With RPBE//r²SCAN+rVV10, we obtain for the reaction 2 As (top layer) → As2(g) + a dimer vacancy (desorption of a group V dimer) at the two atoms of one dimer (bare As and bare As) on pristine InAs(001) c(4×4)β (dimer located midway along its block, lateral cell area 1.48 nm²) (remark: not checked against measurements; for the first to leave a perfect terrace; no saddle was found) an energy barrier of 2.88 eV.
With r²SCAN+rVV10, we obtain for the reaction Hacac → acac* + H* (by O-H scission; Hacac = acetylacetone (enol)) on amorphous Ta2O5 with 4.7 OH per nm² (1.27 nm² cell) (remark: this method missed its lab check on barriers; one patch of a glass that a learned potential made; the slab has a lower form) an activation barrier from the adsorbed state of 0.22 eV and an E_TS relative to the separated reactants of -1.14 eV.
Calculations on the etch step (*O)Si(CH3)3 + H2O(g) → *OH + Si(CH3)3(OH)(g) (H2O breaking the last Si-O back bond) on α-cristobalite SiO2(101) with 2.4 OSiMe3 and 2.4 OH per nm² (1.63 nm² cell) with rev-vdW-DF2//r²SCAN+rVV10 (remark: r2SCAN+rVV10 missed its lab check on barriers; a higher saddle may lie on the way) yield an activation energy from the adsorbed state of 1.71 eV, a transition state energy with respect to the separated reactants of 0.94 eV and a reverse reaction barrier with the products still adsorbed of 1.77 eV.
Calculations on the reaction BH2* → BH* + H* (decomposition of an adsorbed fragment; the group's H moves to a surface Si atom that is two bonds from its site) at two neighbouring top atoms (Si-BH2 and bare Si) on otherwise H-covered (0001) surface of 4H-SiC (0.98 nm² surface cell) with HSE06-D3(BJ)//r²SCAN+rVV10 (remark: r2SCAN+rVV10 missed its lab check on barriers) yield an energy barrier of 0.57 eV and a backward reaction barrier of 0.16 eV.
With rev-vdW-DF2//r²SCAN+rVV10, we obtain for the reaction Cl* + H* → HCl(g) (recombinative desorption) at an adatom and the nearest rest atom (N-H and Al-Cl) on otherwise H-passivated AlN(0001) slab with the 2×2 N-adatom structure (1.00 nm² surface cell) (remark: r2SCAN+rVV10 missed its lab check on barriers; no saddle was found) an energy barrier of 4.66 eV.
Calculations on the etch step CF3I(g) → CF3 (on 1 Hf and 1 O) + I (on 1 Hf) (CF3I breaking its C-I bond) on amorphous HfO2 with an unpassivated surface (1.19 nm² surface cell) with rev-vdW-DF2//r²SCAN+rVV10 (remark: not checked against measurements; one patch of a glass that a learned potential made) yield an activation energy from the adsorbed state of 1.70 eV, a transition state energy with respect to the separated reactants of 0.93 eV and a backward reaction barrier of 2.65 eV.
Calculations on the etch step *TiCl + HCl(g) → *TiCl-Cl + H (on 1 O) (HCl splitting its H-Cl bond; once the site has reacted with 1 HCl) on clean (101) surface of anatase TiO2 (1.16 nm² surface cell) with rev-vdW-DF2//r²SCAN+rVV10 (remark: not checked against measurements; a higher saddle may lie on the way; the saddle covers only a later part of the step) yield an activation energy from the adsorbed state of 0.12 eV and a transition state energy with respect to the separated reactants of -0.51 eV.
Calculations on the reaction RuO2(μ-O)2* + H2 → (RuO2(μ-O)2·H2)* (with its H-H bond parted) on amorphous Si3N4 with 4.3 NH2 and 4.3 NH per nm², carrying the product of RuO4 → RuO4* (with new covalent bonds) (1.16 nm² supercell) with HSE06-D3(BJ)//r²SCAN+rVV10 (remark: not checked against measurements; a spin crossing wasn't calculated; its edge-sharing tetrahedra may be unusually reactive; one patch of a glass that a learned potential made; the precursor's own reaction is doubtful; the slab has a lower form) yield an activation barrier from the adsorbed state of 0.82 eV and an E_TS relative to the separated reactants of 0.72 eV.
With r²SCAN+rVV10, we obtain for the etch step (*Si)3SiH + Cl2(g) → (*Si)3SiCl + HCl(g) (Cl2 replacing H) on Si(111), with one H on each top Si atom (1.15 nm² cell) (remark: this method missed its lab check on barriers; a lower path may exist) an activation energy from the adsorbed state of 0.38 eV, a transition state energy with respect to the separated reactants of 0.15 eV, a reverse reaction barrier with the products still adsorbed of 3.04 eV and an overall activation energy with desorption included, taken as the largest climb from any state to a later one of 0.38 eV.
Calculations on the reaction H* + H* → H2(g) (recombinative desorption) at the two atoms of one dimer (Si-H and Si-H) on Si(001)-(2×1):H with a single Ga atom directly beneath the reaction site (2.36 nm² surface cell) with HSE06-D3(BJ)//r²SCAN+rVV10 (remark: r2SCAN+rVV10 missed its lab check on barriers; its electronic state is in doubt) yield an energy barrier of 1.82 eV.
Calculations on the reaction O-H* + Mo(PhEt)2 → O-Mo(PhEt)(PhEt·H)* (Mo(PhEt)2 = bis(ethylbenzene)molybdenum) at a full inhibitor layer of bis(dimethylamino)dimethylsilane (bound by SiMe2(NMe2)2 + H* → SiC4H12N* + C2H7N; 1.8 per nm²) on amorphous Al2O3 surface bearing 7.2 OH groups per nm² (1.11 nm² supercell) with rev-vdW-DF2//r²SCAN+rVV10 (remark: not checked against measurements; a spectator ligand has slipped on or left its metal; an unconfirmed saddle; crowded by its periodic images; one patch of a glass that a learned potential made; the slab has a lower form) yield an activation barrier from the adsorbed state of 3.25 eV.
Calculations on the reaction O-Zr(C5H5)(NMe2)2* → O-Zr(C5H5)(NMeCH2)* + HNMe2 (hydrogen transfer between ligands; following O-H* + ZrCp(NMe2)3 → O-Zr(C5H5)(NMe2)2* + HNMe2; the grafted Zr is bonded to two O of the surface) on hydroxylated monoclinic ZrO2(-111) with 4.5 bridging OH/nm² (1.33 nm² surface cell) with r²SCAN+rVV10 (remark: not checked against measurements) yield an energy barrier of 2.06 eV, a reverse activation barrier measured from the adsorbed final state of 0.31 eV and an overall reaction barrier, maximum energy rise from any state to a subsequent state, including product desorption of 2.42 eV.
With rev-vdW-DF2//r²SCAN+rVV10, we obtain for the reaction Cl* + H* → HCl(g) (recombinative desorption) at the two atoms of one dimer (Si-Cl and Si-H) on otherwise clean Si0.75Ge0.25(001)-2×1 (2.41 nm² cell) (remark: r2SCAN+rVV10 missed its lab check on barriers; a higher saddle may lie on the way; one random arrangement of the alloy; the saddle may be that of another motion; the surface rearranged as it relaxed) an energy barrier of 2.31 eV, a reverse barrier from an intermediate of 0.60 eV and an overall reaction barrier, maximum energy rise from any state to a subsequent state, including product desorption of 2.60 eV.
With RPBE//r²SCAN+rVV10, we obtain for the reaction benzaldehyde → C7H6O* (in which its C bonds to the surface's N) on bare TiN(100) slab (1.16 nm² supercell) (remark: r2SCAN+rVV10 missed its lab check on barriers) an activation barrier from the adsorbed state of 0.81 eV and an E_TS relative to the separated reactants of 0.71 eV.
Calculations on the etch step (*Ge)2(*GeH)Si(OH) + HF(g) → (*Ge)2(*GeH)SiF + H2O(g) (HF replacing OH) on Si0.5Ge0.5(100), with OH on each dimer's Si and H on its Ge, on alternate sides of the row (at the Si that starts bonded to O at 1.66, Ge at 2.39, Ge at 2.39 and Ge at 2.46 Å, whose 1.66 Å bond breaks, 1.22 nm² cell) with HSE06-D3(BJ)//r²SCAN+rVV10 with a CCSD(T) cluster correction (remark: r2SCAN+rVV10 missed its lab check on barriers; one random arrangement of the alloy) yield an activation energy from the adsorbed state of 1.30 eV, a TS energy relative to isolated reactants of 0.72 eV and an E(TS) − E(adsorbed products) of 1.50 eV.
With HSE06-D3(BJ)//r²SCAN+rVV10, we obtain for the reaction Ru(C6H6)(chd) → C12H13Ru* + H* (by C-H scission; Ru(C6H6)(chd) = (benzene)(1,3-cyclohexadiene)ruthenium) on amorphous MoO3 with 4.1 × 10¹⁴ OH/cm² (model of Mo native oxide) (1.46 nm² supercell) (remark: r2SCAN+rVV10 missed its lab check on barriers; a lower path may exist; its electronic state is in doubt; one patch of a glass that a learned potential made) an activation barrier from the adsorbed state of 1.51 eV and an E_TS relative to the separated reactants of -0.14 eV.